Computed values

When adsorbed TiCl4 on the clean (001) face of tetragonal W2N (isostructural with β-Mo2N) (intact molecule, surface coverage 0.68 nm^-2) is calculated with vdW-DF2 (remark: the surface is metastable, as it has a lower form), the shortest bond from adsorbate Ti to surface W is 2.90 Å.

We ran r²SCAN+rVV10 on Ti(OiPr)4 adsorbed on bare W(110) (coverage 0.67 per nm², intact) and found that its shortest bond from adsorbate Ti to surface W is 2.66 Å, its shortest bond from adsorbate O to surface W is 2.03 Å, its largest change in Ti-O bond length on adsorption is 0.306 Å, its largest change in C-O bond length on adsorption is 0.032 Å and its largest change in C-H bond length on adsorption is 0.016 Å.